Simulation summary

| crystal | symmetry | functional | remark | result |
|---|---|---|---|---|
| MgGeAs2 | Pna21 | vdW-DF-cx | - | hole mass (harmonic mean over directions) 0.155 m_e |
| monoclinic HfSe2IBr | C2 | rVV10 | - | hole mass (harmonic mean over directions) 1.328 m_e; shear modulus (Hill average) 12.17 GPa; Young's modulus (Hill average) 30.89 GPa; highest zone-centre vibration of the computed cell 287.3 cm⁻¹; energy of mixing from HfSe2I2 and HfSe2Br2 in the C2/m structure 9.102 meV/atom; Poisson's ratio (Hill average) 0.269 |
| rhombohedral Na2PbSe2O8 | R-3m | rVV10 | - | hole mass (harmonic mean over directions) 2.068 m_e |
| orthorhombic Ga4S4TeSe | Imm2 | DFT (r2SCAN) | doubtful | hole mass (harmonic mean over directions) 2.073 m_e |